Computed values

We ran rev-vdW-DF2//r2SCAN+rVV10 on the reaction AlCl3 → AlCl2* + Cl* (dissociative adsorption) on bare Cu(111) (0.88 nm² cell) (remark: r2SCAN+rVV10 missed its lab check on barriers; the saddle covers only part of the step) and found that its surface reaction barrier from the adsorbed reactant, E_act is 0.20 eV, its apparent barrier referenced to separated reactants is -1.03 eV and its activation energy for the back reaction is 0.08 eV.

We ran HSE06-D3(BJ)//r2SCAN+rVV10 on the reaction Fe(CO)5 → Fe(CO)4* + CO (neutral ligand's displacement) on hydroxyl-covered α-Al2O3(0001) surface bearing 15.3 bridging OH groups nm⁻² (1.37 nm² cell) (remark: not checked against measurements) and found that its surface reaction barrier from the adsorbed reactant, E_act is 1.78 eV, its apparent barrier referenced to separated reactants is 1.09 eV, its backward barrier from the adsorbed products is 0.82 eV and its effective energy barrier including the desorption step (largest climb from any state to any later state) is 1.78 eV.

When the etch step I(g) → I (on its neighbour Si), with the surface's Si-Si (the named bond) parted, and Si-H formed (the first reaction of I• near the Si-Si dimer bond of (*Si)2(*SiH)SiI) on (2×1)-reconstructed Si(100) carrying one H on every dimer atom (1.18 nm² cell) is calculated with HSE06-D3(BJ)//r2SCAN+rVV10 (remark: this method missed its lab check on barriers; a barrierless path may exist; another bond may react more easily; semilocal DFT tends to lower or remove radicals' barriers; the etchant has already bound at the start; the saddle may be that of another motion), the activation barrier relative to the initial state is 0.06 eV and the overall barrier (largest rise from any state to a later one) is 0.06 eV.

When the etch step *Ni + *Cl → NiCl(g) (the Ni is an adatom, and takes Cl from the terrace) on Ni(111) with 1.2 Cl per nm² on its terrace (0.83 nm² cell) is calculated with rev-vdW-DF2//r2SCAN+rVV10 (remark: not checked against measurements; a higher saddle may lie on the way), the activation energy is 0.20 eV and the backward barrier from the adsorbed product state is 0.13 eV.